TaB3 (C2/m) by r²SCAN → energy of formation -0.47 eV per atom
cubic LiHfRhSn (F-43m) by r²SCAN → volume 16.4 Å³ per atom
KCoF3 (Pm-3m) by r2SCAN+U → largest altermagnetic splitting 0.06 eV, mean altermagnetic splitting 0.010 eV, lead of the best altermagnetic order over the best other 14.0 meV per magnetic atom
orthorhombic RuSb (Pnma), compare: mixture by BEEF-vdW → formation energy in BEEF-vdW -0.074 eV per atom, spread of the formation energy over BEEF-vdW's ensemble 0.139 eV per atom, spread of the energy above the mixture of its competing phases 54 meV per atom, share of the ensemble in which it lies below the mixture of its competing phases 13 %